Crystal, Space group, Functional, Result
CaAgIrF6, P-31c, r²SCAN, m*_DOS (electrons) 0.61 m_0; 300 K effective density of conduction-band states N_C 1.2e+19 cm^-3; gap to the next-higher conduction band 0.52 eV; m_h 7.8 m_0; valence band DOS mass 13 m_0; effective density of states in the valence band at 300 K 1.2e+21 cm^-3
Rb2TiI4Cl2, "C2/m, No. 12", r²SCAN+rVV10, electron effective mass m* 2.70 m_0
La9In2Al, "P4/mmm, No. 123", r²SCAN, modulus of rigidity 21.5 GPa; E 53.9 GPa; Poisson ratio (ν) 0.25; density 6.48 g/cc; bulk modulus (K) 36.4 GPa; universal anisotropy index A^U 0.17
K2Hg2Te2S, C2/m, r²SCAN+rVV10, electron effective mass m* 0.27 m_0
NaLiBa2Cl6, "P2_1/c, No. 14", r²SCAN+rVV10, E_hull 20 meV per atom; cohesive energy per atom 4.16 eV per atom; density 3.37 g/cc
OsBeSi, "I4mm, No. 107", r²SCAN, electron mass m* in the basal (ab) plane 0.67 m_0; electron effective mass along c 0.38 m_0
Ag3Zr3S8, "R-3m, No. 166", r²SCAN, ε_2 at 3 eV excluding the intraband (Drude) term 9.1; ε_2 at 5 eV excluding the intraband (Drude) term 5.6
moganite (SiO2), -, r²SCAN, elastic stiffness C46 9.4 GPa
Mg4IrSn, "P-1, No. 2", r²SCAN, elastic stiffness C45 0.6 GPa; elastic stiffness C46 3.2 GPa; elastic stiffness C56 -2.7 GPa
C7H4CoO2S, "C2/c, No. 15", r²SCAN+rVV10, E_hull 228 meV per atom; cohesive energy per atom 5.40 eV per atom; density 2.08 g/cc
BaAgPuO5, "C2/c, No. 15", r²SCAN, net magnetization 0.0 μ_B/atom
SrLa3Sb3, "P2_13, No. 198", r²SCAN+rVV10, DOS at the Fermi level (SOC included) 0.65 per eV per atom
YPt4Zn, "F-43m, No. 216", r²SCAN, CIE 1976 lightness 80; a* value -1; CIE 1976 b* coordinate -4; C* 4
MnSeO4·H2O, C2/c, r²SCAN+U, shortest H–O distance 0.99 Å; shortest Se–O distance 1.64 Å; shortest Mn–O distance 2.11 Å
La2RhIr3Si4, "P-4m2, No. 115", r²SCAN, C_abs/V of a small sphere in water (400–700 nm) 15 μm²/μm³; C_abs/V of a small sphere in water (700–1350 nm) 7.0 μm²/μm³
NaRh2(P2O7)2, "P-1, No. 2", HSE06, calculated band gap in one spin channel 3.49 eV